Simulation summary

Q: What does LC-ωPBE-D3(BJ)/SMD//B3LYP-D4 give for Si-Si scission by HF(aq) (Si model cluster: SiH2(OH)-SiH2OH) (3 additional explicit water molecules, 1 M etchant, associative mechanism) (remark: this method missed its lab check)?
A: The Gibbs free energy of the reactant complex relative to the separated reactants at 25 °C is 17.0 kJ/mol, the ΔG of TS1 for Si-F bond formation at 25 °C with respect to the separate reactants is 57.2 kJ/mol, the G(first intermediate, adduct) − G(separated reactants) at 25 °C is 52.2 kJ/mol, the relative Gibbs energy of TS2 (Si-Si cleavage, 25 °C, separated reactants = 0) is 86.2 kJ/mol, the relative Gibbs energy ΔG of INT2 (bond cleaved, incoming group bound to the central atom, 25 °C, separated reactants as zero) is 70.8 kJ/mol and the ΔG‡ of TS3 (step with 4 H transfers) with respect to the separated reactants at 25 °C is 81.8 kJ/mol.

Q: What does DFT-HSE06 give for orthorhombic Zr2CuGe4 (Cmcm, #63) (at the r2SCAN equilibrium geometry, lattice constants ordered c < a < b)?
A: The average carrier speed at the Fermi level is 6.92 ×10⁵ m/s.